DFT results

bare TiN(100), reaction Ru(EtCp)(dmpd) → Ru(EtCp)* + dmpd* (Ru(EtCp)(dmpd) = (2,4-dimethylpentadienyl)(ethylcyclopentadienyl)ruthenium), 1.16 nm² cell; r²SCAN+rVV10 (remark: this method missed its lab check on barriers; a higher saddle may lie on the way; crowded by its periodic images); ΔE‡ (from the adsorbed state) 1.27 eV; ETS − E(separated reactants) 0.08 eV
surface reaction NH2(ads) + O(ads) → NH(ads) + OH(ads) on Co/Si-terminated CoSi2(110); harmonic transition-state theory on r²SCAN+rVV10//rev-vdW-DF2 (remark: the same calculation in rev-vdW-DF2 missed its lab check on barriers); 200 °C forward rate constant per site at unit coverages, log10(k/s⁻¹) 6.1; 300 °C forward rate constant per site at unit coverages, log10(k/s⁻¹) 7.2; 400 °C forward rate constant per site at unit coverages, log10(k/s⁻¹) 8.0; base-10 logarithm of the per-site reverse rate constant in s⁻¹ at 300 °C and unit coverages 12.4
α-cristobalite SiO2(101) with 4.9 Si-H per nm², surface Si atom (bonded to H and 3 O; level with the surface's top heavy atom; one of 4 alike); PBEsol ΔSCF on r²SCAN+rVV10 geometries (remark: its lab check passed, but had no case like this); Si 2p3/2 core ionization energy (vacuum-level reference, calibrated using one measured peak) 107.81 eV; Si 2p3/2 BE shift from the substrate signal -0.32 eV
the reaction BN* → B* + N* on Si-terminated NiSi2(111); harmonic transition-state theory on r²SCAN+rVV10//rev-vdW-DF2 (remark: the same calculation in rev-vdW-DF2 missed its lab check on barriers; the surface itself rearranges); log10(k1/s⁻¹), forward step, T = 200 °C -13.8; log10(k1/s⁻¹), forward step, T = 300 °C -9.2; log10(k1/s⁻¹), forward step, T = 400 °C -5.9